We ran r²SCAN on a Bi atom occupying a Se lattice site (Bi_Se) (next to 1 Cd and 3 Hg) in ordered Cd0.5Hg0.5Se (Pmn2_1, no. 31) (12.5% Bi) and found that its a-axis lattice constant is 4.283 Å, its b-axis length is 8.715 Å, its lattice constant c is 6.449 Å, its ⟨d_NN⟩ (dopant site, 4-fold coordination) is 2.833 Å and its change in average atomic volume is 2.736 %.
We ran PBEsol on rhombohedral YOF (R-3m) and found that its a-axis lattice constant is 3.773 Å, its lattice constant c is 18.81 Å, its density ρ is 5.322 g/cm^3, its nearest-neighbor distance averaged over all atoms is 2.304 Å and its shortest interatomic contact is 2.248 Å. Experimentally, YOF (R-3m) has a = 3.797, c = 18.89 Å (rhombohedral, hexagonal axes, stoichiometric) and a density of 5.23 g/cm³ (rhombohedral, powder, X-ray density, X-ray diffraction).
We ran r²SCAN on a N atom occupying a C lattice site (N_C) (site 3 of 3) in 6H-SiC (P6_3mc, no. 186) (1 in 24) and found that its a-axis lattice constant is 3.075 Å, its lattice constant c is 15.08 Å, its ⟨d_NN⟩ (dopant site, 4-fold coordination) is 1.917 Å and its change in average atomic volume is -0.436 %.
We ran PBE on RuPdSi2 (Pmn2_1, no. 31) and found that its a-axis lattice constant is 3.127 Å, its b-axis length is 5.623 Å and its lattice constant c is 6.476 Å.
We ran PBEsol on a Ga atom occupying an Al lattice site (Ga_Al) (site 5 of 6) in Ti2CoAl3 (Pmm2, no. 25) (8.33% Ga) and found that its a-axis lattice constant is 3.825 Å, its b-axis length is 3.911 Å, its lattice constant c is 11.54 Å, its ⟨d_NN⟩ (dopant site, 12-fold coordination) is 2.664 Å and its change in average atomic volume is -0.312 %.
We ran r²SCAN on an Ag atom occupying a Hg lattice site (Ag_Hg) in CsCl-type LiHg (Pm-3m, no. 221) (1 in 16) and found that its a-axis lattice constant is 3.281 Å, its ⟨d_NN⟩ (dopant site, 8-fold coordination) is 2.826 Å and its change in average atomic volume is -1.115 %.
When ordered Ga0.5Al0.5N (P3m1, no. 156) is calculated with PBE, the a-axis lattice constant is 3.174 Å and the lattice constant c is 5.146 Å.
When a thin (001)-oriented layer of CaO (about 14 Å thick) is calculated with PBEsol, the a-axis lattice constant is 3.377 Å, the nearest-neighbor distance averaged over all atoms is 2.356 Å and the vertical distance between the top and bottom atoms is 11.88 Å.
When Sb at a substitutional site (Sb_Ge) (site 1 of 2) in Ge-III (1 in 24) is calculated with PBE, the a-axis lattice constant is 6.103 Å, the lattice constant c is 7.055 Å, the ⟨d_NN⟩ (dopant site, 4-fold coordination) is 2.725 Å and the change in average atomic volume is 2.103 %.
When LaGaO3 (I4/mcm, no. 140) is calculated with PBEsol, the a-axis lattice constant is 5.451 Å, the lattice constant c is 7.838 Å, the density ρ is 7.319 g/cm^3, the nearest-neighbor distance averaged over all atoms is 2.067 Å and the average distance from La to its 8 nearest neighbors is 2.598 Å. Experimentally, LaGaO3 (perovskite, Pnma) has a density of 7.208 g/cm³ (from unit-cell volume).
We ran PBE on a N atom occupying a S lattice site (N_S) in ordered LaSe0.75S0.25 (Pm-3m, no. 221) (1 in 4) and found that its a-axis lattice constant is 6.031 Å, its ⟨d_NN⟩ (dopant site, 6-fold coordination) is 2.726 Å and its change in average atomic volume is -1.170 %.
When InAl2Sb3 (P3m1, no. 156) is calculated with PBE, the a-axis lattice constant is 4.499 Å, the lattice constant c is 11.02 Å, the density ρ is 4.590 g/cm^3, the nearest-neighbor distance averaged over all atoms is 2.720 Å and the shortest interatomic contact is 2.686 Å.
When HfTaN2 (P-6m2, no. 187) is calculated with LDA, the a-axis lattice constant is 2.996 Å, the lattice constant c is 5.477 Å, the density ρ is 15.11 g/cm^3, the nearest-neighbor distance averaged over all atoms is 2.192 Å and the shortest interatomic contact is 2.177 Å.
We ran PBEsol on YScN2 (P4/mmm, no. 123) and found that its a-axis lattice constant is 3.315 Å, its lattice constant c is 4.674 Å, its density ρ is 5.232 g/cm^3, its nearest-neighbor distance averaged over all atoms is 2.337 Å and its shortest interatomic contact is 2.337 Å.
When a Cd atom occupying an Al lattice site (Cd_Al) (site 1 of 7) in Al13Os4 (C2/m, no. 12) (3.85% Cd) is calculated with PBE, the a-axis lattice constant is 17.95 Å, the b-axis length is 4.224 Å, the lattice constant c is 7.816 Å, the ⟨d_NN⟩ (dopant site, 10-fold coordination) is 2.914 Å and the change in average atomic volume is 1.239 %.
We ran PBEsol on Ta substituting for Lu in LuGa3 (Pm-3m) (12.5% Ta) and found that its a-axis lattice constant is 4.124 Å, its ⟨d_NN⟩ (dopant site, 12-fold coordination) is 2.872 Å and its change in average atomic volume is -1.451 %.